compound & system & theory & remark & min. Mo-O bond distance [Å] & Mo-O bond length (max) [Å] & r(Mo-Cl) [Å] & minimum Mo–W bond distance to the substrate [Å] & maximum Mo–W bond distance to the substrate [Å] & height h above the top non-H atom of the adsorbate-free slab [Å] \\
\hline
half-monolayer (2×1) phase of O in triply coordinated sites on W(110) & Mo atom (in ClMoO2; bonded to 2 O and Cl, and to 2 W of the surface) of reacted MoO2Cl2 (split into ClMoO2 (on W) and Cl (on W)), coverage 0.88 per nm² & r2SCAN+rVV10 & other products may be lower & 1.72 & 2.06 & 2.26 & 2.55 & 2.86 & 1.1 \\